Relaxed structures from a DFT study of P on B's site at the P core of the 30° Shockley partial in BP (F-43m)

They can include metastable forms and reference structures, such as a clean host or a free molecule. Learned potentials proposed many of the starting structures, and made any amorphous part.

The defect in the dipole's cell (B287P289, charge -2), relaxed in r2SCAN:
576
Lattice="17.1489 -15.7539 0.7958 16.2748 15.7539 -0.6512 0 0 12.8304" pbc="T T T"
B 9.995 5.543 -0.202
P 9.996 7.533 -0.245
B 11.871 8.185 -0.154
B 22.995 8.194 -0.196
P 13.768 4.906 -0.091
P 19.337 4.912 -0.081
B 15.623 5.56 -0.076
B 21.173 5.575 -0.125
P 15.605 7.524 -0.093
P 21.156 7.529 -0.135
B 17.459 8.176 -0.091
P 17.464 10.139 -0.072
P 11.887 10.161 -0.139
B 13.763 10.804 -0.08
B 19.313 10.79 -0.091
P 11.97 2.274 -0.033
P 17.551 2.289 -0.006
B 13.821 2.941 -0.024
B 19.382 2.951 -0.036
P 13.81 12.772 -0.019
P 19.335 12.751 -0.044
B 15.682 13.429 0.003
P 15.8 -0.335 0.099
B 12.132 0.308 0.106
B 17.628 0.324 0.073
P 14.052 -2.961 0.203
B 21.471 -2.279 0.212
P 10.337 -0.374 0.172
B 10.373 -2.348 0.261
B 8.579 -5.017 0.386
B 25.285 -4.864 0.445
P 8.578 -3.101 0.386
P 25.289 -2.862 0.403
P 6.721 -5.623 0.47
B 4.896 -2.351 0.563
B 27.206 -2.254 0.723
P 4.929 -0.362 0.675
B 3.147 0.334 0.754
P 32.954 -0.337 0.912
P 3.261 2.318 0.877
B 5.088 2.97 0.898
B 31.14 0.334 0.959
P 27.362 -0.283 1.083
P 5.259 4.928 1.058
B 27.595 3.024 1.223
B 7.156 5.561 1.234
P 27.617 4.965 1.254
B 9.061 8.206 1.324
P 9.179 2.2 1.438
P 25.765 2.397 1.408
P 10.957 4.895 1.439
B 23.934 5.612 1.373
P 23.924 7.553 1.381
B 22.142 2.97 1.504
P 16.563 4.906 1.536
P 22.106 4.929 1.465
B 12.823 5.558 1.494
B 18.407 5.563 1.522
P 12.809 7.529 1.467
P 18.387 7.523 1.509
B 14.674 8.18 1.506
B 20.232 8.178 1.48
P 14.685 10.147 1.526
P 20.232 10.133 1.495
B 16.547 10.8 1.541
P 7.655 -0.505 1.633
B 20.408 0.334 1.644
P 14.777 2.284 1.598
P 20.32 2.298 1.567
B 11.016 2.932 1.55
B 16.615 2.944 1.586
P 16.587 12.766 1.596
B 18.444 13.426 1.587
P 14.952 -13.435 1.74
B 16.801 -12.772 1.724
P 13.042 -0.345 1.736
P 18.579 -0.33 1.679
P 24.074 -0.275 1.665
B 14.87 0.321 1.696
P 16.856 -10.808 1.792
B 18.714 -10.153 1.804
B 13.183 -10.141 1.849
P 18.739 -8.186 1.838
B 15.035 -7.532 1.843
P 15.024 -5.572 1.839
B 16.869 -4.915 1.825
P 16.828 -2.952 1.784
B 13.122 -2.308 1.806
B 18.67 -2.294 1.777
B 9.391 0.27 1.76
P 13.191 -8.187 1.873
B 20.601 -7.532 1.876
P 20.599 -5.562 1.867
B 11.326 -4.939 1.897
B 22.46 -4.899 1.925
P 11.297 -2.98 1.867
P 22.429 -2.928 1.862
B 24.281 -2.232 1.92
P 24.335 -8.204 2.016
B 9.499 -7.559 1.971
P 9.493 -5.615 1.981
B 7.646 -2.413 1.978
B 25.76 0.537 1.983
P 26.226 -5.555 2.093
B 5.8 -4.973 2.095
P 5.81 -3.027 2.125
B 28.11 -4.924 2.249
B 5.959 0.301 2.234
P 28.148 -2.951 2.315
B 30.05 -2.315 2.388
P 2.256 -0.339 2.355
B 0.437 0.331 2.404
P 5.938 2.263 2.433
P 30.237 -0.335 2.551
B 28.46 0.337 2.629
P 28.506 2.332 2.77
P 8.114 4.978 2.884
B 26.697 5.619 2.88
B 24.837 3.117 2.975
P 24.839 5.018 2.971
B 10.014 5.548 3.009
P 10.002 7.534 2.968
B 23.002 8.188 3.011
P 23.055 2.336 3.112
P 13.775 4.905 3.116
P 19.341 4.911 3.125
B 15.627 5.561 3.131
B 21.179 5.574 3.081
P 15.608 7.526 3.114
P 21.16 7.53 3.071
B 11.876 8.189 3.056
B 17.462 8.18 3.116
P 17.47 10.144 3.135
P 11.887 10.167 3.071
B 13.762 10.807 3.132
B 19.323 10.798 3.117
B 23.09 0.356 3.216
P 12.003 2.273 3.19
P 17.556 2.289 3.2
P 8.05 2.703 3.202
B 13.842 2.939 3.183
B 19.388 2.949 3.169
P 13.805 12.774 3.194
P 19.359 12.762 3.164
B 15.678 13.43 3.217
P 17.7 -13.437 3.317
B 19.559 -12.776 3.326
P 15.816 -0.334 3.304
P 21.304 -0.315 3.282
B 12.099 0.308 3.334
B 17.646 0.325 3.277
B 14.064 -12.762 3.376
P 14.096 -10.802 3.432
P 19.632 -10.811 3.406
B 15.944 -10.149 3.411
P 15.959 -8.186 3.44
B 17.811 -7.532 3.441
P 17.802 -5.568 3.436
B 14.096 -4.921 3.445
P 14.059 -2.961 3.409
P 19.614 -2.949 3.404
B 15.892 -2.299 3.379
B 21.459 -2.279 3.423
P 10.269 -0.378 3.414
B 21.505 -10.162 3.461
P 10.427 -8.197 3.549
P 21.535 -8.188 3.494
B 12.268 -7.537 3.49
P 12.258 -5.584 3.488
B 19.655 -4.913 3.454
B 10.369 -2.333 3.477
B 23.408 -7.536 3.592
P 23.415 -5.55 3.562
B 8.558 -4.951 3.598
P 8.546 -2.987 3.601
P 25.301 -2.874 3.604
P 6.722 -5.615 3.678
B 25.29 -4.872 3.65
B 4.939 -2.343 3.775
B 27.23 -2.267 3.913
P 5.069 -0.364 3.867
B 3.236 0.324 3.948
B 25.796 0.532 3.87
P 32.936 -0.336 4.144
P 3.342 2.307 4.121
P 27.473 -0.298 4.182
B 31.116 0.333 4.195
B 5.214 2.945 4.153
P 5.294 4.918 4.268
B 27.609 3.03 4.401
P 25.789 2.391 4.473
P 27.621 4.969 4.454
B 7.178 5.56 4.464
B 9.066 8.21 4.535
B 23.932 5.614 4.606
P 23.924 7.554 4.605
B 22.137 2.971 4.722
P 10.987 4.891 4.656
P 16.566 4.907 4.744
P 22.103 4.93 4.681
B 12.839 5.562 4.702
B 18.409 5.564 4.729
P 12.818 7.53 4.675
P 18.388 7.524 4.716
B 14.68 8.182 4.713
B 20.233 8.179 4.687
P 14.691 10.148 4.732
P 20.234 10.134 4.705
B 16.553 10.802 4.748
P 24.178 -0.269 4.761
P 14.788 2.284 4.811
P 20.315 2.298 4.783
B 11.159 2.93 4.815
B 16.622 2.943 4.795
P 16.594 12.767 4.8
B 18.453 13.427 4.79
B 16.805 -12.772 4.944
P 13.06 -0.348 4.929
P 18.57 -0.33 4.903
B 14.881 0.319 4.895
B 20.391 0.334 4.875
P 9.413 2.173 4.889
P 14.951 -13.435 4.959
P 16.858 -10.807 5.005
B 18.718 -10.153 5.017
P 18.741 -8.186 5.048
P 15.024 -5.572 5.048
B 16.868 -4.915 5.034
P 16.826 -2.953 4.995
B 13.13 -2.311 5.011
B 18.667 -2.294 4.989
B 13.185 -10.138 5.054
P 13.192 -8.185 5.08
B 15.036 -7.53 5.051
B 20.605 -7.532 5.087
P 20.602 -5.561 5.075
B 11.33 -4.944 5.1
B 22.466 -4.895 5.132
P 11.308 -2.989 5.07
P 22.44 -2.92 5.065
B 24.304 -2.225 5.11
B 9.37 0.245 5.058
P 24.346 -8.207 5.234
B 9.499 -7.559 5.167
P 9.496 -5.618 5.17
P 26.226 -5.551 5.304
B 5.801 -4.974 5.308
B 7.644 -2.408 5.272
P 5.812 -3.028 5.352
B 28.107 -4.918 5.461
P 28.14 -2.941 5.532
P 2.291 -0.34 5.543
B 5.943 0.321 5.515
B 30.036 -2.309 5.603
B 0.471 0.331 5.596
P 7.653 -0.504 5.658
P 6.237 2.275 5.745
P 30.152 -0.325 5.786
B 28.309 0.361 5.867
P 28.461 2.338 5.982
P 8.152 4.861 6.104
B 26.701 5.609 6.086
B 8.202 2.867 6.202
B 24.897 2.965 6.173
P 24.87 4.937 6.173
B 10.019 5.547 6.211
P 10.008 7.534 6.169
B 22.996 8.195 6.219
P 23.08 2.316 6.313
P 13.787 4.905 6.33
P 19.337 4.912 6.334
B 15.634 5.563 6.342
B 21.173 5.576 6.29
P 15.611 7.527 6.323
P 21.157 7.53 6.28
B 11.878 8.188 6.261
B 17.464 8.18 6.325
P 17.47 10.143 6.343
P 11.891 10.163 6.276
B 13.766 10.807 6.335
B 19.32 10.796 6.325
B 23.224 0.36 6.397
P 12.064 2.273 6.421
P 17.554 2.288 6.413
B 13.881 2.94 6.419
B 19.383 2.951 6.38
P 13.812 12.773 6.396
P 19.347 12.76 6.373
B 15.685 13.43 6.418
P 17.723 -13.438 6.526
B 19.59 -12.778 6.538
P 15.803 -0.338 6.518
P 21.376 -0.317 6.469
B 12.164 0.304 6.534
B 17.629 0.324 6.491
B 14.043 -12.768 6.586
P 14.089 -10.805 6.641
P 19.647 -10.813 6.614
B 15.941 -10.151 6.62
P 15.958 -8.187 6.648
B 17.812 -7.532 6.65
P 17.804 -5.568 6.644
P 14.055 -2.963 6.62
P 19.619 -2.945 6.61
B 15.888 -2.301 6.59
B 21.47 -2.279 6.627
P 10.379 -0.411 6.617
B 21.524 -10.17 6.669
P 21.543 -8.193 6.703
B 12.265 -7.54 6.698
P 12.254 -5.586 6.698
B 14.092 -4.923 6.655
B 19.658 -4.912 6.661
B 10.396 -2.368 6.694
P 10.422 -8.197 6.756
B 23.412 -7.535 6.803
P 23.415 -5.547 6.772
B 8.584 -5.02 6.801
P 8.592 -3.107 6.803
P 25.289 -2.862 6.819
P 6.724 -5.622 6.885
B 25.286 -4.865 6.861
B 4.914 -2.338 6.982
B 27.206 -2.254 7.139
P 4.978 -0.342 7.096
B 3.184 0.333 7.177
P 32.959 -0.336 7.328
P 3.375 2.311 7.33
B 31.144 0.334 7.375
B 5.294 2.949 7.377
P 27.36 -0.283 7.497
P 5.312 4.918 7.486
B 27.591 3.025 7.636
P 27.615 4.967 7.669
B 7.196 5.545 7.656
B 9.069 8.209 7.737
P 25.762 2.397 7.822
B 23.933 5.612 7.788
P 23.925 7.552 7.796
P 9.174 2.229 7.884
B 11.035 2.923 7.948
B 22.142 2.97 7.92
P 10.972 4.893 7.853
P 22.105 4.929 7.881
B 12.831 5.559 7.908
B 18.41 5.564 7.94
P 12.814 7.53 7.882
P 18.388 7.523 7.925
B 14.677 8.182 7.921
B 20.233 8.178 7.896
P 14.688 10.149 7.941
P 20.234 10.132 7.911
P 7.678 -0.548 8.038
P 14.799 2.284 8.032
P 20.32 2.299 7.983
B 16.63 2.943 8.016
P 16.568 4.906 7.956
B 16.55 10.802 7.956
P 16.589 12.767 8.01
B 18.447 13.427 8.001
B 16.811 -12.772 8.144
P 18.579 -0.329 8.095
P 24.073 -0.274 8.08
B 14.876 0.318 8.12
B 20.408 0.335 8.06
P 14.957 -13.434 8.157
P 16.862 -10.808 8.209
B 18.724 -10.154 8.221
B 16.868 -4.915 8.242
P 16.828 -2.953 8.201
B 13.128 -2.315 8.229
B 18.67 -2.294 8.193
P 13.048 -0.351 8.159
B 9.399 0.274 8.165
B 13.181 -10.14 8.264
P 13.19 -8.187 8.288
P 18.742 -8.187 8.255
B 15.035 -7.531 8.258
B 20.606 -7.536 8.293
P 15.024 -5.573 8.255
P 20.601 -5.564 8.283
B 11.331 -4.949 8.319
B 22.461 -4.899 8.342
P 11.306 -2.997 8.293
P 22.429 -2.927 8.277
B 24.281 -2.232 8.335
P 24.353 -8.215 8.436
B 9.499 -7.562 8.386
P 9.495 -5.62 8.398
B 7.655 -2.437 8.396
B 25.758 0.538 8.397
P 26.23 -5.553 8.508
B 5.801 -4.976 8.511
P 5.814 -3.031 8.542
B 28.113 -4.923 8.664
P 28.149 -2.95 8.73
B 6.027 0.296 8.686
B 30.05 -2.315 8.802
P 2.267 -0.339 8.767
B 0.446 0.331 8.816
P 30.236 -0.335 8.963
B 28.458 0.338 9.042
P 6.217 2.261 9.003
P 28.502 2.333 9.182
P 8.134 4.864 9.317
B 26.696 5.619 9.296
B 8.137 2.863 9.376
B 24.837 3.117 9.39
P 24.838 5.018 9.386
B 10.007 5.544 9.416
P 10.002 7.534 9.378
B 23.002 8.185 9.427
P 23.055 2.336 9.527
P 13.771 4.903 9.534
P 19.342 4.911 9.542
B 15.625 5.56 9.549
B 21.18 5.573 9.497
P 15.607 7.524 9.53
P 21.16 7.528 9.487
B 11.873 8.187 9.47
B 17.461 8.179 9.532
P 17.469 10.142 9.55
P 11.887 10.165 9.486
B 13.762 10.807 9.546
B 19.322 10.796 9.531
B 23.09 0.357 9.631
P 11.972 2.269 9.595
P 17.564 2.289 9.623
B 13.825 2.937 9.603
B 19.393 2.949 9.59
P 13.804 12.774 9.608
P 19.355 12.76 9.577
B 15.676 13.429 9.629
P 17.719 -13.438 9.729
B 19.597 -12.778 9.741
P 15.819 -0.337 9.724
P 21.304 -0.314 9.697
B 12.079 0.306 9.747
B 17.648 0.325 9.696
B 14.058 -12.761 9.785
P 14.094 -10.801 9.845
P 19.647 -10.812 9.821
B 15.942 -10.147 9.823
P 14.06 -2.964 9.828
P 19.614 -2.948 9.819
B 15.893 -2.301 9.798
B 21.459 -2.276 9.838
P 10.242 -0.378 9.816
B 21.524 -10.168 9.877
P 15.958 -8.186 9.854
P 21.543 -8.192 9.91
B 12.269 -7.54 9.908
B 17.81 -7.531 9.855
P 12.26 -5.59 9.907
P 17.802 -5.568 9.851
B 14.096 -4.924 9.864
B 19.655 -4.912 9.868
B 10.362 -2.337 9.892
P 10.427 -8.199 9.966
B 23.415 -7.539 10.006
P 23.418 -5.55 9.977
B 8.56 -4.964 10.015
P 8.547 -3.007 10.016
P 25.302 -2.874 10.02
P 6.72 -5.621 10.094
B 25.292 -4.871 10.066
B 4.935 -2.347 10.188
B 27.23 -2.266 10.328
P 5.068 -0.367 10.288
B 25.796 0.532 10.284
B 3.235 0.322 10.364
P 3.353 2.305 10.538
P 27.472 -0.297 10.596
P 32.933 -0.338 10.553
B 31.114 0.333 10.605
B 5.253 2.944 10.596
P 5.299 4.919 10.696
B 27.608 3.03 10.815
P 25.789 2.391 10.888
P 27.621 4.969 10.869
B 7.183 5.548 10.869
B 9.064 8.21 10.947
B 23.933 5.613 11.022
P 23.924 7.553 11.021
P 9.112 2.225 11.098
B 22.14 2.971 11.139
P 10.953 4.891 11.063
P 22.104 4.93 11.097
B 12.82 5.554 11.115
B 18.406 5.562 11.145
P 12.808 7.526 11.09
P 18.385 7.521 11.132
B 14.673 8.178 11.128
B 20.23 8.174 11.102
P 14.686 10.145 11.147
P 20.228 10.128 11.12
P 24.179 -0.268 11.176
P 14.772 2.284 11.223
P 20.319 2.299 11.2
B 10.989 2.917 11.152
B 16.614 2.943 11.212
P 16.562 4.906 11.16
B 16.548 10.798 11.162
P 16.588 12.763 11.214
B 18.444 13.423 11.202
B 16.791 -12.771 11.342
P 13.049 -0.346 11.343
P 18.572 -0.33 11.319
B 14.873 0.32 11.309
B 20.393 0.334 11.29
P 14.943 -13.434 11.362
P 16.854 -10.807 11.413
B 18.714 -10.149 11.423
B 16.868 -4.916 11.45
P 16.828 -2.954 11.41
B 13.123 -2.31 11.426
B 18.668 -2.294 11.404
B 9.284 0.276 11.429
B 13.185 -10.139 11.469
P 13.192 -8.187 11.497
P 18.739 -8.183 11.459
B 15.035 -7.531 11.467
B 20.603 -7.528 11.496
P 15.024 -5.573 11.464
P 20.602 -5.558 11.487
B 11.327 -4.943 11.516
B 22.466 -4.892 11.544
P 11.298 -2.986 11.482
P 22.44 -2.917 11.478
B 24.305 -2.224 11.525
P 24.347 -8.211 11.645
B 9.499 -7.562 11.585
P 9.495 -5.622 11.588
P 26.225 -5.551 11.719
B 5.794 -4.983 11.721
B 7.624 -2.425 11.681
P 5.797 -3.042 11.764
B 28.106 -4.918 11.876
P 28.139 -2.941 11.947
B 30.035 -2.31 12.018
P 2.274 -0.344 11.952
B 0.458 0.331 12.004
B 5.902 0.31 11.95
P 7.611 -0.535 12.078
P 30.151 -0.325 12.199
P 6.139 2.275 12.227
B 28.308 0.36 12.281
P 28.46 2.338 12.396
P 8.114 4.872 12.531
B 26.703 5.608 12.503
B 8.085 2.879 12.601
B 24.9 2.965 12.59
P 24.871 4.937 12.589
P 23.082 2.316 12.729
B 23.225 0.36 12.813
P 17.69 -13.436 12.918
B 19.532 -12.774 12.922
P 21.377 -0.317 12.885
B 14.041 -12.769 12.998
P 19.628 -10.809 13.019
B 15.939 -10.151 13.032
P 19.62 -2.945 13.024
B 15.886 -2.299 13.003
P 14.088 -10.806 13.054
B 21.502 -10.156 13.076
P 15.958 -8.188 13.062
P 21.534 -8.183 13.111
B 12.265 -7.54 13.114
B 17.811 -7.532 13.063
P 12.253 -5.585 13.112
P 17.804 -5.567 13.058
B 14.092 -4.922 13.069
B 19.658 -4.91 13.075
P 10.422 -8.198 13.173
B 23.405 -7.528 13.209
P 23.412 -5.543 13.182
